First-principles data

The etch step (*O)3Si(CH3) + H2O(g) → (*O)3Si(OH) + CH4(g) (H2O replacing CH3) on a-SiO<sub>2</sub> with Si-CH<sub>3</sub> species at an areal density of 4.1 nm⁻² (at the Si atom initially coordinated to three O at 1.62, 1.64 and 1.67 Å and one C at 1.85 Å, breaking the 1.85 Å bond, 1.45 nm² supercell) was studied in transition-state theory on r2SCAN+rVV10 (remark: this method missed its lab check on barriers; may include the release of crowding strain; one patch of a glass that a learned potential made; one site of one small amorphous model), where its log10(r/s⁻¹) for barrier crossing per vacant site from the gas at 1 Torr and 25 °C equals -25.5, its log10(r/s⁻¹) for barrier crossing per vacant site from the gas at 1 Torr and 250 °C equals -13.7, its log10(r/s⁻¹) for barrier crossing per vacant site from the gas at 1 Torr and 600 °C equals -7.3, its log10 of the forward rate constant (s⁻¹) at 25 °C, starting from the adsorbed reactant equals -21.6, its log10 of the forward rate constant (s⁻¹) at 250 °C, starting from the adsorbed reactant equals -7.7 and its log10 of the forward rate constant (s⁻¹) at 600 °C, starting from the adsorbed reactant equals -0.3.
Within transition-state theory on r2SCAN+rVV10, the reaction Si-H* + BCl3 → Si-BCl2* + HCl (ligand exchange on a hydrogen-ended surface) on Si(111), with one H on each top Si atom (1.15 nm² cell) (remark: not checked against measurements) is found to have a log10(r/s⁻¹) per free site from the gas at 1 Torr and 100 °C of -16.2, a log10(r/s⁻¹) per free site from the gas at 1 Torr and 200 °C of -12.4, a log10(r/s⁻¹) per free site from the gas at 1 Torr and 300 °C of -9.9, a log10(r/s⁻¹) per free site from the gas at 1 Torr and 400 °C of -8.0, a log_10 k(100 °C) for barrier crossing by the adsorbed reactant (k in s⁻¹) of -8.2 and a log_10 k(200 °C) for barrier crossing by the adsorbed reactant (k in s⁻¹) of -3.9.